{"compound": "gas-phase reaction CrO2Cl2 + CH3OH → CrO2(CH3O)Cl + HCl", "method": "transition-state theory with Eckart tunneling on ωB97M-V//ωB97X-D3(BJ)", "remark": "this method missed its lab check on rates", "log10 of the per-collision reaction probability at 100 °C in the high-pressure limit": -13.3, "log10 of the per-collision reaction probability at 200 °C in the high-pressure limit": -11.6, "log10 of the per-collision reaction probability at 300 °C in the high-pressure limit": -10.4, "log10 of the per-collision reaction probability at 400 °C in the high-pressure limit": -9.6}
{"compound": "gas-phase reaction SiF4 + H2O2 → SiF3OOH + HF", "method": "transition-state theory with Eckart tunneling on ωB97M-V//ωB97X-D3(BJ)", "remark": "this method missed its lab check on rates", "log10 of the per-collision reaction probability at 100 °C in the high-pressure limit": -20.0, "log10 of the per-collision reaction probability at 200 °C in the high-pressure limit": -16.7, "log10 of the per-collision reaction probability at 300 °C in the high-pressure limit": -14.5, "log10 of the per-collision reaction probability at 400 °C in the high-pressure limit": -13.0}
{"compound": "gas-phase silylation Ti(N(CH3)2)2Cl2 + Si2H6 → Ti(N(CH3)2)2(SiH3)Cl + SiH3Cl", "method": "transition-state theory with Eckart tunneling on ωB97M-V//ωB97X-D3(BJ)", "remark": "not checked against measurements", "log10 of the per-collision reaction probability at 100 °C in the high-pressure limit": -30.0, "log10 of the per-collision reaction probability at 200 °C in the high-pressure limit": -25.1, "log10 of the per-collision reaction probability at 300 °C in the high-pressure limit": -21.9, "log10 of the per-collision reaction probability at 400 °C in the high-pressure limit": -19.6}
{"compound": "gas-phase protolysis Pt(CH3)3Cp + CH3CH2OH → Pt(CH3CH2O)(CH3)2Cp + CH4", "method": "transition-state theory with Eckart tunneling on ωB97M-V//ωB97X-D3(BJ)", "remark": "this method missed its lab check on rates", "log10 of the per-collision reaction probability at 100 °C in the high-pressure limit": -30.9, "log10 of the per-collision reaction probability at 200 °C in the high-pressure limit": -25.8, "log10 of the per-collision reaction probability at 300 °C in the high-pressure limit": -22.4, "log10 of the per-collision reaction probability at 400 °C in the high-pressure limit": -19.9}
{"compound": "gas-phase reaction RuHCl3 + H2 → RuH2Cl2 + HCl", "method": "transition-state theory with Eckart tunneling on ωB97M-V//ωB97X-D3(BJ)", "remark": "this method missed its lab check on rates; a ground state's spin is unsure; needs a change of spin, so may be far slower; a path in another spin may be far faster", "decadic logarithm of the fraction of reactive collisions for the singlet pathway in the infinite-pressure limit at 100 °C": -11.1, "decadic logarithm of the fraction of reactive collisions for the singlet pathway in the infinite-pressure limit at 200 °C": -9.2, "decadic logarithm of the fraction of reactive collisions for the singlet pathway in the infinite-pressure limit at 300 °C": -8.1, "decadic logarithm of the fraction of reactive collisions for the singlet pathway in the infinite-pressure limit at 400 °C": -7.2}
{"compound": "gas-phase ligand-exchange reaction ZrF4 + SiH2I2 → ZrF3I + SiH2FI", "method": "transition-state theory with Eckart tunneling on ωB97M-V//ωB97X-D3(BJ)", "remark": "not checked against measurements", "log10 of the per-collision reaction probability at 100 °C in the high-pressure limit": -10.2, "log10 of the per-collision reaction probability at 200 °C in the high-pressure limit": -9.1, "log10 of the per-collision reaction probability at 300 °C in the high-pressure limit": -8.4, "log10 of the per-collision reaction probability at 400 °C in the high-pressure limit": -7.9}
{"compound": "gas-phase reaction MoH2(O)Cl2 + H2 → MoH3(O)Cl + HCl", "method": "transition-state theory with Eckart tunneling on ωB97M-V//ωB97X-D3(BJ) (ωB97X-V for some structures)", "remark": "this method missed its lab check on rates", "log10 of the per-collision reaction probability at 100 °C in the high-pressure limit": -22.4, "log10 of the per-collision reaction probability at 200 °C in the high-pressure limit": -18.5, "log10 of the per-collision reaction probability at 300 °C in the high-pressure limit": -15.9, "log10 of the per-collision reaction probability at 400 °C in the high-pressure limit": -14.1}
{"compound": "gas-phase ligand-exchange reaction HfCl4 + In(CH3)3 → Hf(CH3)Cl3 + In(CH3)2Cl", "method": "transition-state theory with Eckart tunneling on ωB97M-V//ωB97X-D3(BJ)", "remark": "not checked against measurements; overstated, as the saddle lies below the reactants", "log10 of the per-collision reaction probability at 100 °C in the high-pressure limit": -3.0, "log10 of the per-collision reaction probability at 200 °C in the high-pressure limit": -3.4, "log10 of the per-collision reaction probability at 300 °C in the high-pressure limit": -3.7, "log10 of the per-collision reaction probability at 400 °C in the high-pressure limit": -4.0}
{"compound": "gas-phase protolysis YCp3 + HCOOH → Y(HCOO)Cp2 + CpH", "method": "transition-state theory with Eckart tunneling on ωB97M-V//ωB97X-D3(BJ)", "remark": "this method missed its lab check on rates; overstated, as the saddle lies below the reactants", "log10 of the per-collision reaction probability at 100 °C in the high-pressure limit": -2.1, "log10 of the per-collision reaction probability at 200 °C in the high-pressure limit": -2.7, "log10 of the per-collision reaction probability at 300 °C in the high-pressure limit": -3.1, "log10 of the per-collision reaction probability at 400 °C in the high-pressure limit": -3.4}
{"compound": "abstraction B(CH3)3(g) + OH(g) → B(CH2)(CH3)2(g) + H2O(g)", "method": "transition-state theory with Eckart tunneling on ωB97M-V//ωB97X-D3(BJ)", "log10 of the per-collision reaction probability at 100 °C in the high-pressure limit": -3.3, "log10 of the per-collision reaction probability at 200 °C in the high-pressure limit": -3.3, "log10 of the per-collision reaction probability at 300 °C in the high-pressure limit": -3.2, "log10 of the per-collision reaction probability at 400 °C in the high-pressure limit": -3.2}
{"compound": "gas-phase reaction MoF5 + N2H4 → Mo(NH2NH)F4 + HF", "method": "transition-state theory with Eckart tunneling on ωB97M-V//ωB97X-D3(BJ)", "remark": "this method missed its lab check on rates; overstated, as the saddle lies below the reactants", "log10 of the per-collision reaction probability at 100 °C in the high-pressure limit": -0.9, "log10 of the per-collision reaction probability at 200 °C in the high-pressure limit": -2.0, "log10 of the per-collision reaction probability at 300 °C in the high-pressure limit": -2.7, "log10 of the per-collision reaction probability at 400 °C in the high-pressure limit": -3.1}
{"compound": "gas-phase ligand exchange Ti(N(CH3)2)3Cp + AlH3 → TiH(N(CH3)2)3 + AlH2Cp", "method": "transition-state theory with Eckart tunneling on ωB97M-V//ωB97X-D3(BJ)", "remark": "not checked against measurements", "log10 of the per-collision reaction probability at 100 °C in the high-pressure limit": -7.2, "log10 of the per-collision reaction probability at 200 °C in the high-pressure limit": -6.8, "log10 of the per-collision reaction probability at 300 °C in the high-pressure limit": -6.5, "log10 of the per-collision reaction probability at 400 °C in the high-pressure limit": -6.2}
{"compound": "gas-phase ligand-exchange reaction ZrH2F2 + SiH4 → ZrH3F + SiH3F", "method": "transition-state theory with Eckart tunneling on ωB97M-V//ωB97X-D3(BJ)", "remark": "not checked against measurements", "log10 of the per-collision reaction probability at 100 °C in the high-pressure limit": -18.4, "log10 of the per-collision reaction probability at 200 °C in the high-pressure limit": -15.4, "log10 of the per-collision reaction probability at 300 °C in the high-pressure limit": -13.4, "log10 of the per-collision reaction probability at 400 °C in the high-pressure limit": -12.0}
{"compound": "the gas-phase protolysis Al(C2H5)I2 + HI → AlI3 + C2H6", "method": "transition-state theory with Eckart tunneling on ωB97M-V//ωB97X-D3(BJ)", "remark": "this method missed its lab check on rates", "log10 of the per-collision reaction probability at 100 °C in the high-pressure limit": -7.6, "log10 of the per-collision reaction probability at 200 °C in the high-pressure limit": -7.0, "log10 of the per-collision reaction probability at 300 °C in the high-pressure limit": -6.5, "log10 of the per-collision reaction probability at 400 °C in the high-pressure limit": -6.2}
{"compound": "gas-phase ligand-exchange reaction SiHCl(CH3)2 + BH3 → SiH2ClCH3 + BH2CH3", "method": "transition-state theory with Eckart tunneling on ωB97M-V//ωB97X-D3(BJ)", "remark": "not checked against measurements", "log10 of the per-collision reaction probability at 100 °C in the high-pressure limit": -12.8, "log10 of the per-collision reaction probability at 200 °C in the high-pressure limit": -11.2, "log10 of the per-collision reaction probability at 300 °C in the high-pressure limit": -10.2, "log10 of the per-collision reaction probability at 400 °C in the high-pressure limit": -9.4}
{"compound": "gas-phase ligand-exchange reaction TaBr5 + SiH2I2 → TaBr4I + SiH2BrI", "method": "transition-state theory with Eckart tunneling on ωB97M-V//ωB97X-D3(BJ)", "remark": "not checked against measurements", "log10 of the per-collision reaction probability at 100 °C in the high-pressure limit": -15.4, "log10 of the per-collision reaction probability at 200 °C in the high-pressure limit": -13.5, "log10 of the per-collision reaction probability at 300 °C in the high-pressure limit": -12.3, "log10 of the per-collision reaction probability at 400 °C in the high-pressure limit": -11.4}